| crystal | space group | case | theory | remark | result |
|---|---|---|---|---|---|
| homonuclear pair of neutral selenium atoms in isolation | - | head-on impact, CM-frame energies, lowest electronic state obtained | scalar-relativistic ωB97M-V | not checked against measurements | apsis of the collision at 1 eV 1.724 Å; apsis of the collision at 3 eV 1.664 Å; apsis of the collision at 10 eV 1.528 Å; apsis of the collision at 30 eV 1.334 Å; apsis of the collision at 100 eV 1.067 Å; apsis of the collision at 300 eV 0.824 Å |
| AuLaSb | P6$_{3}$/mmc | r2SCAN-optimized geometry | LAK | without dispersion, so weakly bound layers or chains may lie too far apart; its Fermi surface is small, so slight doping could change this greatly | resistivity–mean free path product for transport along a, constant-λ approximation 360 ×10⁻¹⁶ Ω m²; c-axis ρ₀λ figure of merit in the constant-mean-free-path approximation 636 ×10⁻¹⁶ Ω m²; ρλ (constant λ, from direction-averaged σ) 421 ×10⁻¹⁶ Ω m² |
| ZnO | - | As on the Zn site, charge +2, spin 1/2, about C3v symmetry, nucleus: Zn with 4 O at 1.96 to 2.03 Å, 5.13 Å from the atom with the most spin | HSE06 | this charge is never the stable one; the isotropic part lacks core polarization | isotropic hyperfine coupling constant of ⁶⁷Zn 3.08 MHz; axial hyperfine parameter b(⁶⁷Zn) (where A∥ = a + 2b) 0.22 MHz |
| amorphous InGaZnO4 (cooled at 270 K/ps) | - | O atom (bonded to 2 In and 1 Ga at 1.84 to 2.17 Å), defect-free, quenched sample 1 | HSE06 on r2SCAN geometries | such values missed their lab check; a learned potential made the glass | C_Q (e²qQ/h) of ¹⁷O 6.40 MHz |
| zinc blende GeSi | - | Zr on the Ge site, using elemental reference phases for the atomic chemical potentials | r2SCAN with HSE06 band edges | not checked against measurements | formation energy ΔE$_{f}$ with the Fermi level at the center of the bandgap 2.16 eV; preferred defect charge q with the electron chemical potential at mid-gap 0.00 e |
| hydroxylated (0001) surface of hexagonal La$_{2}$O$_{3}$ with 10.0 OH groups per nm² | - | O atom (in ClMoO2; bonded to Mo) of the adsorbed product of the step O-H* + MoO2Cl2 → O-MoO2Cl* + HCl, coverage = 0.83/nm2 | r2SCAN ΔSCF on r2SCAN+rVV10 geometries | its lab check passed, but had no case like this; one of several forms of this termination; the surface is metastable, as it has a lower form; the product may have lower forms; a little less sure, as it converged slowly | O 1s core-level binding energy (CLBE, from the surface's pre-adsorption vacuum level, aligned to one measured peak) 534.51 eV |
| Cl/Ag(111) with 1.2 Cl atoms nm⁻² adsorbed on the originally clean surface | - | removal of one surface atom as AgCl(g), cell area 0.86 nm² | RPBE//r2SCAN+rVV10 | not checked against measurements; an upper bound | lowest removal energy found among the sites, with any ligands supplied by the surface 2.04 eV |
| LaRuGe3 | I4mm | r2SCAN structure | r2SCAN+SOC + Boltzmann transport with a constant mean free path | the same calculation in r2SCAN missed its lab check | ordinary Hall effect (OHE) coefficient in a weak a-axis magnetic field at 295 K (negative for electrons) 0.124 ×10⁻¹⁰ m³/C; low-field ordinary Hall coeff. (295 K, B ∥ c, n-type negative) 1.79 ×10⁻¹⁰ m³/C; direction-averaged ordinary low-field Hall coefficient R$_{H}$ at 295 K (negative for electrons) 0.680 ×10⁻¹⁰ m³/C |
| β-Ga2O3 | C2/m | interstitial F, charge -1, no free-carrier scattering, 1e20 defects/cm³, averaged over directions | r2SCAN + T-matrix and Boltzmann transport | this method missed its lab check on dopants that give free carriers; the defect's scattering is probably a little low | lattice thermal conductivity at 300 K with defect scattering from force-constant changes only (defect mass neglected) 16.4 W m⁻¹ K⁻¹ |
| AlRh | Pm$\bar{3}$m | random distribution of aluminum vacancies, defect-to-lattice-site ratio 6.1:100, corresponding to 12% of the aluminum positions | PBEsol | - | density 8.25 g cm⁻³; relative volume difference from the pristine crystal with the same number of sites (uncertain by 0.5 percentage points or more) -2.8 % |
| In-Ga-Zn oxide (amorphous, 1:3:6 metal atomic ratio) | - | In atom (neighbours O at 2.06, 2.07, 2.10, 2.13 and 2.24 Å; nearest metal Zn at 3.20 Å; 5.04 Å from the defect) at an O vacancy (charge +1; the missing O was bonded to 2 Ga and 1 Zn; nearest metals Ga at 1.7 Å, Zn at 2.6 Å, Zn at 3.1 Å, Ga at 3.2 Å and Zn at 3.5 Å) | HSE06 on r2SCAN geometries | not checked against measurements; a learned potential made the glass; this method's Ga and In couplings were 30 to 70% too small in two measured radicals; the isotropic part lacks core polarization; this form is never the stable one in HSE06 | a$_{iso}$(¹¹⁵In) 241 MHz; principal value of A(¹¹⁵In) with the smallest magnitude 236 MHz; second-strongest principal hyperfine coupling to the indium-115 nucleus 236 MHz; principal value of A(¹¹⁵In) with the largest magnitude 251 MHz |
| monoclinic ZrO2 | P21/c | interstitial F, net spin 1 μB at charge 0 and 0 μB at charge -1, in a metastable form at charge -1 | r2SCAN + one-dimensional multiphonon theory with HSE06 coupling | the host also self-traps holes; from an extrapolated curve; near or past the s-wave limit, so it only shows fast capture; such values missed their lab check badly, and real capture can be far faster | hole capture cross-section σ$_{p}$ at 300 K via direct multiphonon emission, defect charge q = -1 before capture 8.4e-15 cm² |
| Cr-substituted Pbca Hf$_{0.5}$Zr$_{0.5}$O$_{2}$ (antipolar orthorhombic), Cr/(all cations) = 6.25%, compensating O vacancy site fraction = 1.56% | - | fully relaxed, single Hf$_{15}$Zr$_{15}$Cr$_{2}$O$_{63}$ SQS | PBEsol | not checked against measurements | calculated electronic band gap (counting any defect levels) 1.74 eV |
| slab model of the antipolar orthorhombic Pbca HfO$_{2}$ (100) surface (free-standing, 6 cation layers) | - | HCl adsorbed on both surfaces at 2 per 26 Å² each, indexed to lattice parameters 10.0, 5.2 and 5.0 Å | r2SCAN+rVV10 | not checked against measurements; sensitive to the arrangement of H; the k-mesh can miss a band edge | average ionization potential of the two surfaces 8.02 eV; electron affinity χ (two-surface average) 3.87 eV; calculated electronic band gap (counting any surface states) 4.16 eV |
| near-interface trivalent silicon (two N back bonds, one O back bond), Si$_{4}$O$_{5}$N$_{2}$ on Si(001) | - | 1.9 Å into the amorphous Si4O5N2 from interface 1, total charge +1, reaction: Si-H + H on an anion → bare Si + H2 | r2SCAN + transition-state theory with a kT/h prefactor | one path at one site in one model; the bonds that change differ from those named; not checked against measurements | log10 of the reverse-reaction rate per second with zero-point vibrational energy correction, 125 °C 0.2; log10 of the reverse-reaction rate per second with zero-point vibrational energy correction, 400 °C 5.6 |
| beta-Si$_{3}$N$_{4}$ | - | Re on the Si site, total magnetic moment 0 μB for q = -1 and 1 μB for q = -2, metastable configuration at q = -2 | DD-r2SCAN | one charge is never the lowest (negative U); such values missed their lab check | spectral width of the emission at T = 0 K (h⁺ capture, initial q = -2) 0.51 eV |
| Cl-for-Al substitution at the Σ5 (210)[001] symmetric tilt grain boundary in NiAl of CsCl type | - | one impurity atom per 0.73 nm² | RPBE | not checked against measurements; a lower, rearranged form isn't counted | ΔW$_{sep}$ per solute atom (Rice-Wang), as-cleaved solute site, negative for embrittlement -3.13 eV |
| the reaction cyclo[CH2CH2CH2CH2CH2CH2]* → cyclo[CH2CH2CH2CH2CH2CH]* + H* on Co(0001) | - | - | rev-vdW-DF2 | this method missed its lab check | reaction barrier measured from the adsorbed reactant 0.83 eV; transition-state energy relative to the gas-phase reactant 0.25 eV |
| amorphous In-Ga-Zn oxide (In:Ga:Zn = 5:1:6) | - | Ga atom (neighbours O at 1.80, 1.82 and 1.86 Å; nearest metal Zn at 2.91 Å; 1.6 Å from the defect) with the most spin in its sphere at an O vacancy (charge +1; the missing O was bonded to 1 In, 1 Ga and 2 Zn; nearest metals Ga at 1.6 Å, In at 2.1 Å, Zn at 2.2 Å, Zn at 2.9 Å and Zn at 2.9 Å) | HSE06 on r2SCAN geometries | not checked against measurements; a learned potential made the glass; it may ionize in a larger cell; this method's Ga and In couplings were 30 to 70% too small in two measured radicals; the isotropic part lacks core polarization; this form is never the stable one in HSE06 | Ga-69 isotropic HFCC 751 MHz; gallium-69 principal hyperfine value of least magnitude 698 MHz; ⁶⁹Ga hyperfine tensor eigenvalue of second-largest magnitude 699 MHz; ⁶⁹Ga hyperfine tensor eigenvalue of greatest magnitude 856 MHz |
| GaAs | F$\bar{4}$3m | Mg solute atom at an Ga lattice site, coherent TB on (111),, rotational twin, charge state -1 | r2SCAN (VASP) | - | net atomic charge of Mg from Bader analysis, site nearest the fault plane 1.5 e; closest magnesium–arsenic contact at the position nearest the plane of the fault 2.538 Å; Mg off-site displacement (site nearest the fault plane) 0.02 Å; Bader charge of Mg far from the fault 1.5 e; minimum Mg–As distance far from the fault plane 2.534 Å; distance of the Mg atom from its ideal site in the bulk-like region far from the fault 0.00 Å |
| ZrN | Fm$\bar{3}$m | Zr diffusion via vacancies, diffusion of the material's own atoms | optB86b-vdW on r2SCAN geometries | not checked against measurements; activation energies built on it missed their lab check | activation energy for migration in three dimensions 4.50 eV |
| HCOOH* → HCO* + OH* on CO/Ru(0001) (CO precoverage = 9.8 nm⁻²) | - | A = 1.02 nm² | rev-vdW-DF2 | not checked against measurements | energy change of the surface reaction, each species adsorbed on its own 0.00 eV |
| zinc-blende AlAs | F-43m | P on As's site, neutral | r2SCAN | - | P–Al distance to the 4 nearest Al neighbors 2.39 Å; P–Al bond-stretching stiffness for each of the 4 Al atoms closest to P 5.7 eV/Å² |
| wurtzite BeO alloyed with Zn at 4.17% of the cation sites | - | fully relaxed, single Be$_{46}$Zn$_{2}$O$_{48}$ SQS | LDA | not checked against measurements | kt2 (electromechanical coupling) 0.7 % |
| α-cristobalite SiO2(101) with 4.9 single silanols per nm² | - | band of the O-H stretch of OH bonded to Hf (one mode per cell) at the reacting site after the step Hf-O-H* + ZrCl4 → Hf-O-ZrCl3* + HCl (earlier: HfCl4 binds at O-H and loses Cl as HCl, then H2O replaces the grafted group's Cl with OH, releasing HCl (three times)), 1.6 nm² cell | rev-vdW-DF2 | the product may have lower forms | mean bond distance of the stretching bonds 0.969 Å |
| reaction HNiPr$_{2}$(g) + e⁻ → CH$_{3}$CHNHCH(CH$_{3}$)$_{2}$⁺(g) + CH$_{3}$(g) + 2e⁻ | - | parent molecule: diisopropylamine | PBE0-D3(BJ)//ωB97X-D3(BJ) | - | thermodynamic threshold (T = 0 K) 8.44 eV |
| amorphous GaZnO_x (Ga/Zn = 1/2) | - | Zn atom (neighbours O at 1.93, 1.93, 2.02 and 2.06 Å; nearest metal Ga at 2.85 Å; 5.6 Å from the defect) at an O vacancy (charge +1; the missing O was bonded to 1 Ga and 3 Zn; nearest metals Ga at 1.6 Å, Zn at 2.3 Å, Zn at 2.4 Å, Zn at 2.5 Å and Ga at 3.5 Å) | r2SCAN | a learned potential made the glass; this form is never the stable one in HSE06 | s contribution to the local spin moment in the PAW sphere 0.002 electrons; p spin population ρ$_{p}$ inside the atom's PAW sphere 0.002 electrons; d-projected spin population within the atomic PAW sphere 0.001 electrons |
| gas-phase reaction Al(CH3)3 + SiCl(OSiH3)3 → Al(CH3)2Cl + Si(CH3)(OSiH3)3 | - | second reactant: a molecular model of a chloride; surface modeled: silica | r2SCAN-D4//ωB97X-D3(BJ) | not checked against measurements | ΔH$_{r}$(T = 298 K) -82.6 kJ/mol |
| silicon dangling bond (three carbon neighbors) with added fluorine near the interface between Al$_{2}$O$_{3}$ and the (0001) face of 4H-SiC | - | 0.9 Å deep in 4H-SiC, interface 1, Si-face (0001) 4H-SiC/Al$_{2}$O$_{3}$ | HSE06 | one site in one model; shallow levels aren't counted; a lower structure may be missing | stable charge state q for all Fermi levels in the 4H-SiC gap 0.00 e |
| cubic diamond (C) | - | substitutional Mg atom, q = -2 | HSE06 | from a small supercell, whose images affect the defect strongly | Mg–C distance to the 4 nearest C neighbors 1.82 Å; Mg–C bond-stretching stiffness for each of the 4 C atoms closest to Mg 26.3 eV/Å² |
| gas-phase dissociative electron attachment e⁻ + Ir(C5Me5) → Ir + C5Me5⁻ | - | - | B2GP-PLYP-D3(BJ)//ωB97X-D3(BJ) | not checked against measurements; includes a large, rough spin-orbit shift; a ground state's spin is unsure | thermodynamic threshold (T = 0 K) 2.05 eV |
| GaF$_{3}$ + Si$_{2}$H$_{6}$ → Ga(SiH$_{3}$)F$_{2}$ + SiH$_{3}$F (silylation, gas phase) | - | - | transition-state theory with Eckart tunneling on CCSD(T)//ωB97X-D3(BJ) | not checked against measurements; its basis overbinds saddles with such heavy atoms, so the barrier is probably too low | log10 of the high-pressure-limit rate constant (cm³ molecule⁻¹ s⁻¹) at 100 °C -20.3; log10 of the high-pressure-limit rate constant (cm³ molecule⁻¹ s⁻¹) at 200 °C -19.0; log10 of the high-pressure-limit rate constant (cm³ molecule⁻¹ s⁻¹) at 300 °C -18.1; log10 of the high-pressure-limit rate constant (cm³ molecule⁻¹ s⁻¹) at 400 °C -17.5 |